HSE06 on r2SCAN geometries gives calcium-doped InP (F-43m) with a dopant concentration of 6.1×10²⁰ atoms/cm³ (3.12% of the indium replaced) (periodically arranged neutral impurities, cell dimensions from r2SCAN+rVV10 for the undoped crystal, no spin-orbit interaction) (remark: this method missed its lab check) a calculated ΔEg (undoped host, same hole density, jellium background) of -0.007 eV, an optical bandgap increase of the undoped host with as many holes in a homogeneous neutralizing background of 0.332 eV, a hole effective mass from the plasma frequency (undoped host in jellium, same p) of 0.495 m_e and a ħω_p (unscreened, undoped host with jellium background, equal hole density) of 1.31 eV.
HSE06 on r2SCAN geometries gives AlAs (F-43m) with Si on 3.12% of the As sites (6.8×10²⁰ cm⁻³) (periodic array of neutral dopants, at the undoped r2SCAN lattice, no spin-orbit coupling) (remark: this method missed its lab check) a calculated ΔEg (undoped host, same hole density, jellium background) of 0.004 eV, a hole effective mass from the plasma frequency (undoped host in jellium, same p) of 0.529 m_e and a ħω_p (unscreened, undoped host with jellium background, equal hole density) of 1.33 eV.
LAK on r2SCAN geometries predicts that magnesium-doped InSb (F-43m) with a dopant concentration of 4.5×10²⁰ atoms/cm³ (3.12% of the indium replaced) (periodically arranged neutral impurities, cell dimensions from r2SCAN+rVV10 for the undoped crystal, no spin-orbit interaction) (remark: the same calculation in HSE06 missed its lab check) has a calculated ΔEg (undoped host, same hole density, jellium background) of -0.002 eV, an optical bandgap increase of the undoped host with as many holes in a homogeneous neutralizing background of 0.397 eV, a hole effective mass from the plasma frequency (undoped host in jellium, same p) of 0.381 m_e and a ħω_p (unscreened, undoped host with jellium background, equal hole density) of 1.28 eV.
HSE06 on r2SCAN geometries predicts that c-BN:Mg (F-43m) with Mg_B on 6.25% of B sites, 5.3×10²¹ cm⁻³ (periodic charge-neutral doping, pristine r2SCAN lattice constants, SOC not included) (remark: this method missed its lab check) has a calculated ΔEg (undoped host, same hole density, jellium background) of -0.043 eV, a hole effective mass from the plasma frequency (undoped host in jellium, same p) of 0.714 m_e and a ħω_p (unscreened, undoped host with jellium background, equal hole density) of 3.20 eV.
HSE06 on r2SCAN geometries predicts that Ca-doped GaAs (F-43m, 6.25% of Ga sites substituted, 1.4×10²¹ cm⁻³) (periodic charge-neutral doping, pristine r2SCAN lattice constants, SOC not included) (remark: this method missed its lab check) has a calculated ΔEg (undoped host, same hole density, jellium background) of -0.024 eV, an optical bandgap increase of the undoped host with as many holes in a homogeneous neutralizing background of 0.633 eV, a hole effective mass from the plasma frequency (undoped host in jellium, same p) of 0.429 m_e and a ħω_p (unscreened, undoped host with jellium background, equal hole density) of 2.10 eV.
r²SCAN gives In2O3 in the Ia-3 structure with 1.04% substitution of O by H (4.8×10²⁰ cm⁻³) (periodic charge-neutral doping, pristine r2SCAN lattice constants, SOC not included) (remark: the same calculation in HSE06 missed its lab check) a calculated bandgap shift of the undoped host with the same number of added electrons and a uniform compensating background of -0.009 eV, an optical band gap widening (undoped host, same electron concentration, jellium background) of 0.846 eV, a conductivity effective mass of the undoped host with an equal electron concentration in jellium of 0.329 m_e and an unscreened plasma frequency of the undoped host with the same number of electrons in a jellium background of 1.41 eV.
LAK on r2SCAN geometries predicts that bulk InN (P63mc) in which oxygen occupies 6.25% of the nitrogen positions (impurity density 2.0×10²¹ cm⁻³) (periodic charge-neutral doping, pristine r2SCAN lattice constants, SOC not included) (remark: the same calculation in HSE06 missed its lab check) has a calculated bandgap shift of the undoped host with the same number of added electrons and a uniform compensating background of -0.041 eV, an optical band gap widening (undoped host, same electron concentration, jellium background) of 2.250 eV, a conductivity effective mass of the undoped host with an equal electron concentration in jellium of 0.556 m_e and an unscreened plasma frequency of the undoped host with the same number of electrons in a jellium background of 2.23 eV.
r²SCAN gives InSb (F-43m) with Se on 6.25% of the Sb sites (9.0×10²⁰ cm⁻³) (periodic array of neutral dopants, at the undoped r2SCAN+rVV10 lattice, no spin-orbit coupling) (remark: the same calculation in HSE06 missed its lab check) a calculated bandgap shift of the undoped host with the same number of added electrons and a uniform compensating background of -0.004 eV.
HSE06 on r2SCAN geometries predicts that AlAs (F-43m) with Be on 6.25% of the Al sites (1.4×10²¹ cm⁻³) (periodic array of neutral dopants, at the undoped r2SCAN lattice, no spin-orbit coupling) (remark: this method missed its lab check) has a calculated ΔEg (undoped host, same hole density, jellium background) of 0.020 eV, a hole effective mass from the plasma frequency (undoped host in jellium, same p) of 0.554 m_e and a ħω_p (unscreened, undoped host with jellium background, equal hole density) of 1.84 eV.
r²SCAN predicts that germanium-doped BAs (F-43m) with a dopant concentration of 5.7×10²⁰ atoms/cm³ (1.56% of the arsenic replaced) (periodic charge-neutral doping, pristine r2SCAN lattice constants, SOC not included) (remark: the same calculation in HSE06 missed its lab check) has a calculated ΔEg (undoped host, same hole density, jellium background) of 0.009 eV, a hole effective mass from the plasma frequency (undoped host in jellium, same p) of 0.327 m_e and a ħω_p (unscreened, undoped host with jellium background, equal hole density) of 1.55 eV.
LAK on r2SCAN geometries predicts that Cd-doped GaP (F-43m, 6.25% of Ga sites substituted, 1.5×10²¹ cm⁻³) (periodic charge-neutral doping, pristine r2SCAN lattice constants, SOC not included) (remark: the same calculation in HSE06 missed its lab check) has a calculated ΔEg (undoped host, same hole density, jellium background) of 0.042 eV, a hole effective mass from the plasma frequency (undoped host in jellium, same p) of 0.514 m_e and a ħω_p (unscreened, undoped host with jellium background, equal hole density) of 2.03 eV.
TASK on r2SCAN geometries gives Zr-doped Zn2SnO4 (P4122) with 3.12% of the Zn sites substituted (7.7×10²⁰ cm⁻³) (neutral dopant in a periodic supercell, site coordinated by 6 O, undoped r2SCAN lattice parameters, site symmetry 2, without SOC) (remark: the same calculation in HSE06 missed its lab check; another form is close in energy, and other methods may prefer it) a calculated bandgap shift of the undoped host with the same number of added electrons and a uniform compensating background of -0.054 eV, an optical band gap widening (undoped host, same electron concentration, jellium background) of 1.244 eV, a conductivity effective mass of the undoped host with an equal electron concentration in jellium of 0.482 m_e and an unscreened plasma frequency of the undoped host with the same number of electrons in a jellium background of 2.10 eV.